Calculated properties

Ba2(CO3)F2 in Pbcn by r2SCAN → bulk modulus −V(∂P/∂V) 57.1 GPa
As1 Sc8 Se3 Te4 in R-3m by r2SCAN → reflectance dip wavelength 490 nm, minimum reflectance of the dip 22 %
Cu2CdGeSe4 in Pc by r2SCAN → m_h* (5° from c*) 0.52 m_0, effective mass of holes in the b direction 1.1 m_0, hole effective mass at 5° from the a axis 1.4 m_0
DyRhSn in P-62m by r2SCAN → volume per atom 20.8 Å³ per atom
Ca1 N4 Si2 Zn1 in I-4 by r2SCAN → G 81.4 GPa, tensile modulus 210 GPa, Poisson's ratio σ 0.29, mass density 4.03 g/cm³, bulk modulus −V(∂P/∂V) 159 GPa, Ranganathan–Ostoja-Starzewski anisotropy index 2.6
Y8Ge3PSe4 in R-3m by r2SCAN → centre of gravity of the occupied P 3p states with respect to the Fermi energy -3.05 eV, occupation n_4p per Se atom 4.7, centre of gravity of the occupied Se 4p states with respect to the Fermi energy -4.39 eV
Ag2 Ba1 La1 in P4/mmm by r2SCAN → size of the La NMR quadrupolar coupling C_Q 25.1 MHz, highest NQR transition frequency for La 5.39 MHz, V_zz(Ag) -3.61 ×10²¹ V/m², EFG asymmetry parameter η at the Ag site 0.00
La2 Mg1 Rh3 Sn4 in P-4m2 by r2SCAN → ε_2^inter(0.5 eV) 71, ε_2^inter(0.75 eV) 39, ε_2^inter(1 eV) 30, ε_2^inter(1.25 eV) 19, ε_2^inter(1.5 eV) 14, ε_2^inter(2 eV) 12